DFT results

When single Pt atom on freestanding monolayer h-BN with one N vacancy (activated state for permeation through the membrane) is calculated with r²SCAN+rVV10, the vertical displacement from the sheet midplane, upward positive is 0.31 Å, the Bader charge of Pt is -1.26 e, the Hirshfeld spin moment of Pt is 0.13 μ_B, the spin moment of the whole cell (N↑ − N↓) is 1 μ_B, the nearest-neighbor Pt–B distance is 1.87 Å and the E_def(sheet) is 3.73 eV.
When the reaction HF(g) → F(surface) + 1/2 H2(g) on GaN (10-10) surface, bare before adsorption, with 12.2 × 10¹⁴ F atoms/cm² adsorbed (lateral cell area of 0.99 nm²) is calculated with rev-vdW-DF2//r²SCAN+rVV10 (remark: not checked against measurements; a rebuilt layer, which a real surface needn't reach), the mean energy of reaction for building up this coverage from zero is -0.40 eV.
We ran r²SCAN on monoclinic Hf0.5Zr0.5O2, space group P21/c, with Ga on 12.5% and Ta on 12.5% of cation sites (cell and ions relaxed to zero stress, single Hf12Zr12Ga4Ta4O64 SQS cell) and found that its average clamped static dielectric constant is 20.2, its ε_min^S (static, smallest principal value) is 17.0, its intermediate principal low-frequency dielectric constant at constant strain, ionic plus electronic is 20.8 and its largest eigenvalue of the static dielectric tensor at fixed strain is 22.8.
We ran transition-state theory with Eckart tunneling on r²SCAN-D4//ωB97X-D3(BJ) on the protolysis reaction TiBr4(g) + HN(CH3)2(g) → Ti(N(CH3)2)Br3(g) + HBr(g) (remark: the same calculation in ωB97M-V missed its lab check on rates) and found that its log10 of the bimolecular rate constant in cm³/(molecule·s) at 100 °C (high-pressure limit) is -18.1, its log10 of the bimolecular rate constant in cm³/(molecule·s) at 200 °C (high-pressure limit) is -17.2, its log10 of the bimolecular rate constant in cm³/(molecule·s) at 300 °C (high-pressure limit) is -16.6 and its log10 of the bimolecular rate constant in cm³/(molecule·s) at 400 °C (high-pressure limit) is -16.2.
We ran r²SCAN on r²SCAN+rVV10 geometries on a Co atom (in C2CoNO3; bonded to N and 2 C, and to 3 Rh of the surface) of reacted Co(CO)3(NO) (split into C2CoNO3 (on Rh) and CO (on Rh)) on pristine rhodium (111) substrate (surface coverage 1.01 nm⁻²) (remark: other products may be lower) and found that its Bader charge on Co in the ground state is 0.59 e, its atoms-in-molecules (AIM) charge on Co with the core vacancy present and its charge counted is 0.43 e and its ΔN_Bader of the adsorbate (core-hole state minus ground state, overestimates charge transfer) is 0.97.
We ran r²SCAN ΔSCF on r²SCAN+rVV10 geometries on a Cl atom (in Cl3Ta; bonded to Ta, and to 2 Mo of the surface) of reacted TaCl5 (split into Cl3Ta (on Mo) and 2 × Cl (on Mo)) on pristine molybdenum (110) substrate (surface coverage 0.89 nm⁻²) (remark: its lab check passed, but had no case like this; other products may be lower) and found that its Cl 2p3/2 XPS peak position on a Fermi-referenced binding-energy scale calibrated with one measured line is 199.50 eV.
When the gas-phase reaction MoF4 + H2 → MoHF3 + HF is calculated with r²SCAN-D4//PBE0-D3(BJ) (remark: not checked against measurements; oxidative addition wasn't searched), the ΔH‡ (298 K), one step, relative to separated reactants is 112.7 kJ/mol.
We ran r²SCAN+rVV10 on the etch step (*N)2(*NH)Si(OH) + HF(g) → (*N)2(*NH)SiF + H2O(g) (HF replacing OH) on β-Si3N4(0001) surface with 6.0 NH2 groups and 6.0 NH groups per nm² (periodic slab with a lateral area of 1.50 nm²) and found that its Si-F distance at the transition state (a bond that the reaction forms) is 1.72 Å, its O-H distance at the transition state (a bond that the reaction forms) is 0.97 Å, its scissile F–H bond length in the transition structure is 1.78 Å and its scissile Si–O bond length in the transition structure is 2.29 Å.
When electron-impact cracking of MoCl5(OH) gas to MoCl5⁺ + OH + 2e⁻ is calculated with r²SCAN-D4//ωB97X-D3(BJ) (remark: not checked against measurements), the 0 K thermochemical threshold energy is 11.11 eV.
We ran B2GP-PLYP-D3(BJ)//ωB97X-D3(BJ) on the gas-phase dissociative ionization e⁻ + Cu(acac)(NCMe) → Cu(NCMe) + acac⁺ (rearranged) + 2 e⁻ (NCMe: acetonitrile, acac: acetylacetonato) (remark: not checked against measurements) and found that its 0 K thermochemical threshold energy is 12.68 eV.
When MgCp2 adsorbed on Si0.5Ge0.5(100)-(2×1), with one H on each dimer atom (molecularly adsorbed at 0.82 per nm²) is calculated with rev-vdW-DF2//r²SCAN+rVV10 (remark: not checked against measurements; one random arrangement of the alloy), the electronic adsorption energy ΔE_ads, exothermic negative is -0.47 eV.
We ran r²SCAN+rVV10 on the band of the Si-N stretch of N bonded to two C and two Si (mixed with the N-C stretch of CH2 bonded to C and N; one mode per cell) at the reacting site after the step Hf(NEtMe)4 → Hf(NEtMe)3* + NEtMe* on bare α-quartz SiO2(0001), closed by siloxane bridges (lateral cell size 1.4 nm²) (remark: such values missed their lab check in r2SCAN+rVV10; the product may have lower forms; less sure, as it couples to atoms that were held) and found that its harmonic frequency ω is 766 cm-1.
We ran CCSD(T)//ωB97X-D3(BJ) on the gas-phase dissociative electron attachment e⁻ + BH2(NMe2) → BH2 + NMe2⁻ (remark: not checked against measurements) and found that its 0 K thermochemical threshold energy is 5.17 eV.
When the reaction Ru(dmbd)(CO)3 → Ru(dmbd)(CO)2* + CO (Ru(dmbd)(CO)3 = tricarbonyl(2,3-dimethylbutadiene)ruthenium) on a-Al2O3 with a surface OH coverage of 7.2 per nm² (lateral cell area: 1.11 nm²) is calculated with r²SCAN+rVV10 (remark: one patch of a glass that a learned potential made; the slab has a lower form), the interatomic distance across the newly formed Ru–O bond in the relaxed product is 2.22 Å.
We ran PBE0-D3(BJ)/SMD//B3LYP-D4 on the aqueous cleavage of the Zr-O bond of Zr(OH)3-OZr(OH)3 (a cluster model of ZrO2) by NH2OH (by its O) (3 further explicit waters, etchant at 1 mol/L, direct path with no adduct) (remark: this method missed its lab check; the metal has fewer neighbors than in many solids, so may react far more easily than its film; the metal may hold too few waters; ωB97M-V's barriers on metals are below measured ones; forms with a further bridge, which can be much lower, were left out) and found that its overall free-energy barrier ΔG‡ (25 °C, largest climb from the reactants or any earlier minimum) is 45.2 kJ/mol and its log10 of the pseudo-first-order Eyring rate constant per bond in s⁻¹ at 25 °C and 1 mol/L etchant is 4.9.
When the reaction Mo(PhEt)2 → C16H19Mo* + H* (by C-H scission; Mo(PhEt)2 = bis(ethylbenzene)molybdenum) at a full inhibitor layer of acetic acid (bound by AcOH → C2H3O2* + ½ H2; 7.4 per nm²) on clean (110) surface of tungsten (lateral cell area 1.48 nm², under 10 Pa of gas) is calculated with transition-state theory on r²SCAN+rVV10 (remark: not checked against measurements; a structure isn't fully relaxed; from a constrained structure, not a true saddle; the final products' energy is unknown; the inhibitors move aside, over an unknown barrier; with estimated vibrations), the log10(net TOF / s⁻¹) at 150 °C, without competing reactions is -51.3, the log10(net TOF / s⁻¹) at 250 °C, without competing reactions is -42.1 and the log10(net TOF / s⁻¹) at 350 °C, without competing reactions is -35.8.
We ran r²SCAN+rVV10 on the polar Pca2₁ phase of Hf0.5Zr0.5O2 with 6.25 cat.% Sb and compensating vacancies on 1.56% of O sites (zero stress, one Hf15Zr15Sb2O63 SQS supercell, coherent switching path through the t-phase) (remark: the tetragonal structure is distorted) and found that its mean anion–cation relative displacement is 0.503 Å and its effective charge of an anion over its travel is -1.95 e.
When an In atom (bonded to 5 O; 3.18 Å from the defect) at interstitial H (charge -1; as a hydroxyl; nearest metals Ga at 2.4 Å, Zn at 2.6 Å, Zn at 2.6 Å, In at 2.8 Å and Ga at 2.9 Å) in amorphous In-Ga-Zn-O (In:Ga:Zn = 2:2:1) is calculated with r²SCAN (remark: such values missed their lab check, which had only other elements; a learned potential made the glass; it may ionize in a larger cell; metals trap two of the electrons, and in HSE06 such forms are almost never as stable as charge +1; the sign means little, as η is near 1), the ¹¹⁵In quadrupole coupling C_Q (eQV_zz/h) is 218 MHz and the asymmetry parameter of the nuclear quadrupole interaction is 0.90.
When gaseous SiCl(CH3)3 is calculated with ωB97X-D3(BJ), the dipole moment μ is 2.32 D.
When a free pair of neutral calcium and lanthanum atoms (lowest electronic state found, classical scattering, repulsive part of the potential, vs. center-of-mass energy) is calculated with scalar-relativistic PBE0 (remark: not checked against measurements), the σ_m at 100 eV is 4.85 Å², the σ_m at 300 eV is 2.90 Å², the σ_m at 1000 eV is 1.46 Å² and the σ_m at 3000 eV is 0.739 Å².
We ran r²SCAN+rVV10 on the V(001)/P4mm-PbTiO3(001)/V(001) junction in short circuit (16 cation planes thick, ending in TiO2 below and PbO above, bcc V strained to fit the film, abrupt single-domain model, polarized toward the top interface, planes counted from the interface that the polarization points away from) (remark: not checked against measurements; the electrode is strained by up to 7.9%) and found that its average Bader charge of the cations in cation plane 13 is 2.28 e, its average Bader charge of the cations in cation plane 14 is 1.42 e, its average Bader charge of the cations in cation plane 15 is 2.24 e and its average Bader charge of the cations in cation plane 16 is 0.51 e.
When a surface Co atom (bonded to 9 Co, and to O of the adsorbate; 0.1 Å above the adsorbate-free surface's top heavy atom; one of 2 alike) beside intact adsorbed acetylacetone (enol) on bare Co(0001) (coverage 1.19 per nm²) is calculated with r²SCAN ΔSCF on r²SCAN+rVV10 geometries (remark: its lab check passed, but had no case like this; about the mean of a spin-split line), the Co 2p3/2 binding energy shift relative to the substrate peak is -0.12 eV, the Co 2p3/2 XPS shift due to initial-state effects, measured from the substrate's own peak is -0.15 eV and the final-state contribution to the Co 2p3/2 core-level shift relative to the substrate peak is 0.03 eV.
We ran r²SCAN on the Cu_i defect in ferroelectric orthorhombic ZrO2 and found that its d_NN(Cu–O) at q = +3 is 1.81 Å, its d_NN(Cu–O) at q = +2 is 1.86 Å and its d_NN(Cu–O) at q = -1 is 2.01 Å.
We ran GGA-PBEsol on the Sb_In defect in zincblende InP in F-43m (q = +1, spin S = 1/2) (remark: from a small supercell, whose images affect the defect strongly) and found that its on-site force constant of Sb along the softest direction is 8.9 eV/Å², its on-site force constant of Sb along the intermediate principal axis is 9.0 eV/Å² and its on-site force constant of Sb along the stiffest direction is 9.0 eV/Å².